PET-MAD-S 1.6 (machine-learned potential) predicts that Cd4SbAsI2 in I-4, tetragonal has a shear modulus (VRH average) of 8.20 GPa, a Young's modulus (Voigt–Reuss–Hill average) of 22.39 GPa, a largest normal-mode wavenumber at the simulation cell's Brillouin-zone center of 233.3 cm⁻¹, a formation energy referenced to the I-42d phases of Cd2AsI and Cd2SbI of 3.016 meV atom⁻¹, a Hill-averaged Poisson ratio of 0.364 and a polycrystalline longitudinal elastic wave velocity v_l of 2.724 km/s. optB88-vdW predicts that ZrTiSn2S2Se6 in Cm, monoclinic has an average volume per atom of 25.1 Å³ per atom. HSEsol+SOC gives NiAs-type PtSn in P6_3/mmc, hexagonal (+1.6% (11-20) biaxial strain) a lowest ω_opt(Γ) (< 0 if imaginary) of 78.60 cm⁻¹. GW (G₀W₀@HSE06) predicts that B2AsSb in P-4m2, tetragonal (+3% [100]/[001] shear strain) has a calculated E_g^dir of 1.536 eV. r²SCAN+rVV10 predicts that NiPtAl2 in P4/mmm (+0.8% uniaxial strain along [001]) has a calculated bandgap of 0.00 eV. r²SCAN-L gives Al5P3As2 in R3m, rhombohedral (-2.4% (0001) biaxial strain) an average volume per atom of 20.5 Å³ per atom. r²SCAN+rVV10 predicts that VZr2S3Se3 in P3m1, trigonal has a ρ_calc of 4.619 g/cm³, an avg. NN distance r_NN of 2.546 Å, an a of 3.631 Å, a length of lattice vector c of 17.83 Å and an average distance from the V site to its 6 nearest neighbors of 2.498 Å. PET-OMat-S (machine-learned potential) gives Si3C in C2/m, monoclinic (+0.75% (001) biaxial strain) an average volume per atom of 15.3 Å³ per atom. mBEEF gives Y3Ag2Ga in P4/mmm, tetragonal an average volume per atom of 23.7 Å³ per atom. DFT-r2SCAN gives Tl2SCl4IBr in I4mm, tetragonal (keeping the Cs2SCl4IBr lattice) (remark: without LO-TO splitting) a top zone-centre optical mode of 312 cm⁻¹. mBEEF gives Ga2AlN3 in I-4m2, tetragonal (-1.5% (110) biaxial strain) a strain-induced change in total energy of 5.153 meV atom⁻¹ and an average in-plane stress (tensile positive) of -5.148 GPa. DFT-r2SCAN gives LaPdGaAl in R3m, rhombohedral an ab-plane electron-phonon resistivity at 300 K of 24.98 uOhm cm, a c-axis electron-phonon resistivity at 300 K of 83.77 uOhm cm, a λ_e-ph of 0.463 and an electronic mean free path at T = 300 K of 5.740 nm. DFT-PBEsol predicts that BeMgCd2Se4 in P-42m, tetragonal has a hole effective mass (harmonic mean over directions) of 0.343 m0, a shear modulus (VRH average) of 20.54 GPa, a Young's modulus (Voigt–Reuss–Hill average) of 54.92 GPa, a single-crystal elastic constant C11 of 75.81 GPa, a single-crystal elastic constant C12 of 47.23 GPa and a single-crystal elastic constant C13 of 47.55 GPa. DFT-HSE06 gives VMoNbC3 in Imm2, orthorhombic a calculated bandgap of 0.00 eV. DFT-r2SCAN predicts that PtFe2 in Fm-3m, cubic has a ρ_calc of 10.18 g/cm³, an avg. NN distance r_NN of 2.533 Å, an a of 5.849 Å and an average distance from the Fe site to its 4 nearest neighbors of 2.533 Å. r²SCAN+rVV10 predicts that YNiHgGe2 in I-4m2, tetragonal (+0.75% (001) biaxial strain) has an average volume per atom of 18.5 Å³ per atom. DFT-PBEsol gives ScPdIn5 in P4/mmm a lowest ω_opt(Γ) (< 0 if imaginary) of 72.41 cm⁻¹, an ab-plane electron-phonon resistivity at 300 K of 13.72 uOhm cm, a c-axis electron-phonon resistivity at 300 K of 29.59 uOhm cm, a λ_e-ph of 0.396 and an electronic mean free path at T = 300 K of 8.681 nm. DFT-HSE06 gives IrPt2Zn in P4/mmm a near-Fermi-level density of states (DOS, window half-width ≈ 0.2 eV) of 0.500 states/eV per atom, a mean magnitude of the group velocity on the Fermi surface of 6.362 10⁵ m/s, a shear modulus (VRH average) of 103.2 GPa, a Young's modulus (Voigt–Reuss–Hill average) of 273.1 GPa, a single-crystal elastic constant C11 of 335.5 GPa and a single-crystal elastic constant C12 of 234.7 GPa. DFT-r2SCAN gives Mg4ZnCdS6 in C2/m, monoclinic a lowest ω_opt(Γ) (< 0 if imaginary) of 63.49 cm⁻¹, a mean clamped-ion dielectric constant of 5.741 and a direction-averaged n(0) of 2.396. HISS predicts that WPtNi2 in I-4m2, tetragonal has a near-Fermi-level density of states (DOS, window half-width ≈ 0.2 eV) of 0.411 states/eV per atom and a mean magnitude of the group velocity on the Fermi surface of 4.427 10⁵ m/s. DFT-r2SCAN predicts that Si2Ge3C in Imm2, orthorhombic (+2.25% [010]/[100] shear strain) has a lowest ω_opt(Γ) (< 0 if imaginary) of 106.3 cm⁻¹. AM05 gives TeSe3O in P1 (-1% biaxial strain in the (010) plane) a calculated bandgap of 1.34 eV. rVV10 gives SrPb2O2I2 in C2/m, monoclinic a bulk modulus B of 28 GPa. rVV10 predicts that Sn3PtS6Se2 in P3m1, trigonal has a shear modulus (VRH average) of 20.73 GPa, a Young's modulus (Voigt–Reuss–Hill average) of 52.76 GPa, a single-crystal elastic constant C11 of 120.0 GPa, a single-crystal elastic constant C12 of 36.04 GPa, a single-crystal elastic constant C13 of 17.96 GPa and a single-crystal elastic constant C33 of 34.27 GPa.